First-principles data

compound	symmetry	functional	absorption cross section per particle volume (C_abs/V) for a small sphere immersed in water, 400 to 700 nm [μm²/μm³]	absorption cross section per particle volume (C_abs/V) for a small sphere immersed in water, 700 to 1350 nm [μm²/μm³]
La2Pt4InSi3	P-4m2, no. 115	r²SCAN	22	7.2